Compound; Symmetry; Theory; Result
tetragonal BiBr4O4Y3; P4mm; r²SCAN+rVV10; net magnetic moment 0.0 μB per atom
cubic LiTi2Al intermetallic; Fm-3m; DFT (PBE); "density 3.36 g/cm³; energy above competing phases 191 meV/atom; cohesive energy 3.95 eV/atom; states at Fermi level 0.72 per eV per atom"